DFT results

Within rVV10, gallium at the molybdenum position (site 2 of 3) in Mo3VSe3Te5 (P3m1, trigonal) (1 of 9 replaced) is found to have a density of states within about 0.4 eV of the Fermi level of 0.368 states/eV per atom, a spin polarisation near the Fermi level of -7.85 %, a net spin moment of the cell of 2.707 μB and a largest spin moment on one atom of 0.924 μB.
Aluminum at the zinc position in BaMgZn2Ga2 (P-3m1, trigonal) (1 of 18 replaced) was studied in r²SCAN+SOC, where its density of states within about 0.4 eV of the Fermi level equals 0.412 states/eV per atom.
Within DFT (PBEsol), oxygen at the nitrogen position in Fe3PtN (R-3m, rhombohedral) (1 of 7 replaced) is found to have a density of states within about 0.4 eV of the Fermi level of 0.907 states/eV per atom, a spin polarisation near the Fermi level of -51.72 %, a net spin moment of the cell of 55.06 μB and a largest spin moment on one atom of 2.402 μB.
Within DFT (PBEsol), a neutral vacancy on the titanium sublattice in Ti4TaGe3 (I4/mcm, tetragonal) (32-atom host supercell) is found to have a density of states within about 0.4 eV of the Fermi level of 0.830 states/eV per atom.
Within r2SCAN meta-GGA, IrAl6Si2 (P31m, trigonal) is found to have a density of states within about 0.4 eV of the Fermi level of 0.211 states/eV per atom.
Within r2SCAN meta-GGA, a neutral Pt-on-Mg antisite (site 2 of 3) in Mg5Pt6Al (Immm) (24-atom cell) is found to have a density of states within about 0.4 eV of the Fermi level of 0.237 states/eV per atom.
Within LDA (VWN), Cu3Au-type TiIr3 is found to have a density of states within about 0.4 eV of the Fermi level of 0.741 states/eV per atom.
Within r2SCAN meta-GGA, copper at the gold position in CoAuSn2 (P-3m1, trigonal) (Cu doping level: 11.1%) is found to have a density of states within about 0.4 eV of the Fermi level of 0.561 states/eV per atom.
Within HSE06 hybrid DFT, bismuth at the silicon position (next to 4 Si and 4 Zr) in zirconium disilicide (C2/c, monoclinic) (1 of 20 replaced) is found to have a density of states within about 0.4 eV of the Fermi level of 0.276 states/eV per atom.
PtCu (Pmc2_1, orthorhombic) was studied in r²SCAN+SOC, where its density of states within about 0.4 eV of the Fermi level equals 0.680 states/eV per atom.
Bismuth at the antimony position in Sc4CSb2 (I4/mmm, tetragonal) (1 of 10 replaced) was studied in HSE06 hybrid DFT, where its density of states within about 0.4 eV of the Fermi level equals 0.635 states/eV per atom.
Sc2Pd4ZnIn (R-3m, rhombohedral) was studied in r2SCAN meta-GGA, where its density of states within about 0.4 eV of the Fermi level equals 0.508 states/eV per atom.
Tantalum at the zirconium position in Hf3Zr3FeBi2 (P-62m, hexagonal) (Ta doping level: 16.7%) was studied in DFT-LDA, where its density of states within about 0.4 eV of the Fermi level equals 0.868 states/eV per atom.
Within DFT-LDA, aluminum at the silicon position in ZrCoSi (Pnma, orthorhombic) (1 of 8 replaced) is found to have a density of states within about 0.4 eV of the Fermi level of 0.724 states/eV per atom.
Within DFT (PBEsol), titanium at the tantalum position (next to 2 Mo, 2 Ta and 4 W) in Ta3W3Mo2 (Amm2, orthorhombic) (1 of 12 replaced) is found to have a density of states within about 0.4 eV of the Fermi level of 0.627 states/eV per atom.
A neutral interstitial nitrogen atom in Be12Au (I4/mmm, tetragonal) (52-atom host supercell) was studied in HSE06 hybrid DFT, where its density of states within about 0.4 eV of the Fermi level equals 0.165 states/eV per atom.